Simulation summary

According to r²SCAN+U, MoAl2Ba3O8 in P-3m1, trigonal has a 2p orbital population per O atom (occupied states) of 5.2 and a centre of gravity of the occupied O 2p states with respect to the top of the valence band of -2.99 eV.
At the r²SCAN+rVV10 level, AsS5Cl in P1 shows a 4s orbital population per As atom (occupied states) of 1.8, a centre of gravity of the occupied As 4s states with respect to the top of the valence band of -10.10 eV, a 4p orbital population per As atom (occupied states) of 2.6, a 3p orbital population per S atom (occupied states) of 4.1, a 3p orbital population per Cl atom (occupied states) of 5.3 and a centre of gravity of the occupied Cl 3p states with respect to the top of the valence band of -3.24 eV.
According to r2SCAN, CeLi4O4 in Cmcm, orthorhombic has a 5d orbital population per Ce atom (occupied states) of 1.6, a centre of gravity of the occupied Ce 5d states with respect to the top of the valence band of -2.24 eV, a 4f orbital population per Ce atom (occupied states) of 0.9, a centre of gravity of the occupied Ce 4f states with respect to the top of the valence band of -1.23 eV, a 2p orbital population per O atom (occupied states) of 5.0 and a centre of gravity of the occupied O 2p states with respect to the top of the valence band of -1.49 eV.
According to r2SCAN, Ra2InO3Cl in P4/nmm has a 5s orbital population per In atom (occupied states) of 0.6, a centre of gravity of the occupied In 5s states with respect to the top of the valence band of -4.73 eV, a 5p orbital population per In atom (occupied states) of 0.8, a centre of gravity of the occupied In 5p states with respect to the top of the valence band of -2.73 eV, a 2p orbital population per O atom (occupied states) of 5.2 and a centre of gravity of the occupied O 2p states with respect to the top of the valence band of -1.24 eV.
At the r²SCAN+rVV10 level, Bi3Sn3Sb in P-1, triclinic shows a 6p orbital population per Bi atom (occupied states) of 3.1, an EF-referenced center of mass of the occupied Bi 6p partial DOS of -2.78 eV, a 5s orbital population per Sb atom (occupied states) of 1.7, an EF-referenced center of mass of the occupied Sb 5s partial DOS of -9.12 eV, a 5p orbital population per Sb atom (occupied states) of 3.3 and an EF-referenced center of mass of the occupied Sb 5p partial DOS of -2.93 eV.
According to r2SCAN, EuKP4O12 in P21, monoclinic has a 3p orbital population per K atom (occupied states) of 6.0, a centre of gravity of the occupied K 3p states with respect to the top of the valence band of -10.76 eV, a 5d orbital population per Eu atom (occupied states) of 1.1, a centre of gravity of the occupied Eu 5d states with respect to the top of the valence band of -3.66 eV, a 4f orbital population per Eu atom (occupied states) of 6.1 and a centre of gravity of the occupied Eu 4f states with respect to the top of the valence band of -0.80 eV.
According to r²SCAN+rVV10, UH2I2Cl2 in C2/m has a 6d orbital population per U atom (occupied states) of 2.2, a 5f orbital population per U atom (occupied states) of 2.9, a centre of gravity of the occupied U 5f states with respect to the top of the valence band of -0.86 eV, a 1s orbital population per H atom (occupied states) of 1.0, a centre of gravity of the occupied H 1s states with respect to the top of the valence band of -5.04 eV and a 5p orbital population per I atom (occupied states) of 5.1.
According to r2SCAN, InIrTi2 in P4/mmm, tetragonal has a 5p orbital population per In atom (occupied states) of 2.5 and an EF-referenced center of mass of the occupied In 5p partial DOS of -3.15 eV.
According to r²SCAN+rVV10, Mg4CsSbAs2 in P4/mmm, tetragonal has a 5p orbital population per Cs atom (occupied states) of 6.0, a centre of gravity of the occupied Cs 5p states with respect to the top of the valence band of -8.59 eV, a 5s orbital population per Sb atom (occupied states) of 1.8, a centre of gravity of the occupied Sb 5s states with respect to the top of the valence band of -9.17 eV, a 5p orbital population per Sb atom (occupied states) of 5.0 and a centre of gravity of the occupied Sb 5p states with respect to the top of the valence band of -2.32 eV.
At the r²SCAN+U level, PbGa2UBr8 in P2/m shows a 6d orbital population per U atom (occupied states) of 2.2, a 5f orbital population per U atom (occupied states) of 2.8, a centre of gravity of the occupied U 5f states with respect to the top of the valence band of -1.17 eV, a 4p orbital population per Br atom (occupied states) of 5.3 and a centre of gravity of the occupied Br 4p states with respect to the top of the valence band of -2.37 eV.
According to r2SCAN, ScPb4Sb3O13 in R3m, rhombohedral has a 5s orbital population per Sb atom (occupied states) of 0.7, a centre of gravity of the occupied Sb 5s states with respect to the top of the valence band of -8.23 eV, a 5p orbital population per Sb atom (occupied states) of 1.1, a centre of gravity of the occupied Sb 5p states with respect to the top of the valence band of -4.83 eV, a 2p orbital population per O atom (occupied states) of 5.0 and a centre of gravity of the occupied O 2p states with respect to the top of the valence band of -2.47 eV.
At the r2SCAN level, Zn6Fe6Y in Immm, orthorhombic shows a 4d orbital population per Y atom (occupied states) of 2.6, an EF-referenced center of mass of the occupied Y 4d partial DOS of -2.32 eV, a 3d orbital population per Fe atom (occupied states) of 6.8, an EF-referenced center of mass of the occupied Fe 3d partial DOS of -2.49 eV, a 3d orbital population per Zn atom (occupied states) of 10 and an EF-referenced center of mass of the occupied Zn 3d partial DOS of -7.34 eV.
At the r²SCAN+rVV10 level, InGa2I3 in I4/mmm shows a 5p orbital population per I atom (occupied states) of 5.1 and a centre of gravity of the occupied I 5p states with respect to the top of the valence band of -3.20 eV.
At the r2SCAN level, GaTaNi2 in Fm-3m, cubic shows a 3d orbital population per Ni atom (occupied states) of 8.8, an EF-referenced center of mass of the occupied Ni 3d partial DOS of -2.39 eV, a 5d orbital population per Ta atom (occupied states) of 4.1, an EF-referenced center of mass of the occupied Ta 5d partial DOS of -3.31 eV, a 4s orbital population per Ga atom (occupied states) of 1.1 and an EF-referenced center of mass of the occupied Ga 4s partial DOS of -8.07 eV.
At the r2SCAN level, Pd3MgLa2Sb4 in P-4m2, tetragonal shows a 5d orbital population per La atom (occupied states) of 2.1, an EF-referenced center of mass of the occupied La 5d partial DOS of -2.70 eV, a 4f orbital population per La atom (occupied states) of 0.2, an EF-referenced center of mass of the occupied La 4f partial DOS of -1.74 eV, a 4d orbital population per Pd atom (occupied states) of 9.4 and an EF-referenced center of mass of the occupied Pd 4d partial DOS of -3.49 eV.
According to r2SCAN, Pd2ZrSc in Cmcm, orthorhombic has a 3d orbital population per Sc atom (occupied states) of 1.7, an EF-referenced center of mass of the occupied Sc 3d partial DOS of -2.50 eV, a 4d orbital population per Zr atom (occupied states) of 2.9, an EF-referenced center of mass of the occupied Zr 4d partial DOS of -2.42 eV, a 4d orbital population per Pd atom (occupied states) of 9.2 and an EF-referenced center of mass of the occupied Pd 4d partial DOS of -3.91 eV.
At the r2SCAN level, Mn2YBaS5 in P4/mmm, tetragonal shows a 5p orbital population per Ba atom (occupied states) of 6.0, an EF-referenced center of mass of the occupied Ba 5p partial DOS of -13.44 eV, a 4d orbital population per Y atom (occupied states) of 1.7, a 3d orbital population per Mn atom (occupied states) of 5.3, an EF-referenced center of mass of the occupied Mn 3d partial DOS of -3.24 eV and a 3p orbital population per S atom (occupied states) of 5.0.
According to r2SCAN, CaGeS2 in Pmc21, orthorhombic has a 4s orbital population per Ge atom (occupied states) of 1.7, a centre of gravity of the occupied Ge 4s states with respect to the top of the valence band of -7.23 eV, a 4p orbital population per Ge atom (occupied states) of 2.2, a 3p orbital population per S atom (occupied states) of 4.9 and a centre of gravity of the occupied S 3p states with respect to the top of the valence band of -3.05 eV.
At the r2SCAN level, Rh2NiNa2S6 in C2/m, monoclinic shows a 3d orbital population per Ni atom (occupied states) of 8.4, a centre of gravity of the occupied Ni 3d states with respect to the top of the valence band of -2.66 eV, a 4d orbital population per Rh atom (occupied states) of 7.8, a centre of gravity of the occupied Rh 4d states with respect to the top of the valence band of -2.35 eV, a 3p orbital population per S atom (occupied states) of 4.6 and a centre of gravity of the occupied S 3p states with respect to the top of the valence band of -3.12 eV.
At the r²SCAN+rVV10 level, C14H13AgF6N5P in P-1, triclinic shows a 4d orbital population per Ag atom (occupied states) of 9.8, a centre of gravity of the occupied Ag 4d states with respect to the top of the valence band of -1.97 eV, a 2p orbital population per C atom (occupied states) of 2.7, a centre of gravity of the occupied C 2p states with respect to the top of the valence band of -5.43 eV, a 3p orbital population per P atom (occupied states) of 0.8 and a centre of gravity of the occupied P 3p states with respect to the top of the valence band of -8.27 eV.
At the r2SCAN level, CoScH3 in Cmcm, orthorhombic shows a 3d orbital population per Sc atom (occupied states) of 1.9, a centre of gravity of the occupied Sc 3d states with respect to the top of the valence band of -3.16 eV, a 3d orbital population per Co atom (occupied states) of 7.9, a centre of gravity of the occupied Co 3d states with respect to the top of the valence band of -1.87 eV, a 1s orbital population per H atom (occupied states) of 1.3 and a centre of gravity of the occupied H 1s states with respect to the top of the valence band of -5.87 eV.
According to r2SCAN, AgFr2F8 in I4/mmm, tetragonal has a 4d orbital population per Ag atom (occupied states) of 8.6, a centre of gravity of the occupied Ag 4d states with respect to the top of the valence band of -4.96 eV, a 2p orbital population per F atom (occupied states) of 5.4 and a centre of gravity of the occupied F 2p states with respect to the top of the valence band of -2.76 eV.
At the r²SCAN+rVV10 level, YSb2 in Pnma, orthorhombic shows a 4d orbital population per Y atom (occupied states) of 2.2, an EF-referenced center of mass of the occupied Y 4d partial DOS of -2.44 eV, a 5s orbital population per Sb atom (occupied states) of 1.6, an EF-referenced center of mass of the occupied Sb 5s partial DOS of -9.17 eV, a 5p orbital population per Sb atom (occupied states) of 3.5 and an EF-referenced center of mass of the occupied Sb 5p partial DOS of -2.60 eV.
At the r2SCAN level, dolomite-type MgSnB2O6 shows a 2p orbital population per O atom (occupied states) of 5.0 and a centre of gravity of the occupied O 2p states with respect to the top of the valence band of -2.69 eV.
At the r2SCAN level, Zr2P2O12Se in Cc, monoclinic shows a 2p orbital population per O atom (occupied states) of 4.9 and a centre of gravity of the occupied O 2p states with respect to the top of the valence band of -2.77 eV.
According to r2SCAN, PdUGe in Pnma, orthorhombic has a 4s orbital population per Ge atom (occupied states) of 1.3, an EF-referenced center of mass of the occupied Ge 4s partial DOS of -8.72 eV, a 4p orbital population per Ge atom (occupied states) of 2.8 and an EF-referenced center of mass of the occupied Ge 4p partial DOS of -2.67 eV.
At the r²SCAN+rVV10 level, TlCuNpTe3 in Cmcm shows a 5f orbital population per Np atom (occupied states) of 4.0, a centre of gravity of the occupied Np 5f states with respect to the top of the valence band of -0.99 eV, a 5s orbital population per Te atom (occupied states) of 1.7, a centre of gravity of the occupied Te 5s states with respect to the top of the valence band of -10.63 eV, a 5p orbital population per Te atom (occupied states) of 4.4 and a centre of gravity of the occupied Te 5p states with respect to the top of the valence band of -2.15 eV.
According to r2SCAN, AlInBeS4 in I-4, tetragonal has a 5s orbital population per In atom (occupied states) of 0.9, a centre of gravity of the occupied In 5s states with respect to the top of the valence band of -5.54 eV, a 5p orbital population per In atom (occupied states) of 1.5, a 3p orbital population per Al atom (occupied states) of 1.6, a 3p orbital population per S atom (occupied states) of 4.6 and a centre of gravity of the occupied S 3p states with respect to the top of the valence band of -2.01 eV.
According to r2SCAN, Sr2LaPd9 in P63/mmc has a 5d orbital population per La atom (occupied states) of 1.8, an EF-referenced center of mass of the occupied La 5d partial DOS of -2.67 eV, a 4f orbital population per La atom (occupied states) of 0.2, an EF-referenced center of mass of the occupied La 4f partial DOS of -2.02 eV, a 4d orbital population per Pd atom (occupied states) of 9.4 and an EF-referenced center of mass of the occupied Pd 4d partial DOS of -2.54 eV.
At the r²SCAN+U level, orthorhombic VCaO3 shows a 3d orbital population per V atom (occupied states) of 3.0, a centre of gravity of the occupied V 3d states with respect to the top of the valence band of -3.74 eV, a 2p orbital population per O atom (occupied states) of 5.1 and a centre of gravity of the occupied O 2p states with respect to the top of the valence band of -3.67 eV.
According to r2SCAN, AuMgCa4 in F-43m, cubic has a 5d orbital population per Au atom (occupied states) of 9.9 and an EF-referenced center of mass of the occupied Au 5d partial DOS of -4.87 eV.
At the r2SCAN level, Sn4Pd3RhBa2 in P-4m2, tetragonal shows a 5s orbital population per Sn atom (occupied states) of 1.5, an EF-referenced center of mass of the occupied Sn 5s partial DOS of -7.39 eV, a 5p orbital population per Sn atom (occupied states) of 2.9 and an EF-referenced center of mass of the occupied Sn 5p partial DOS of -2.65 eV.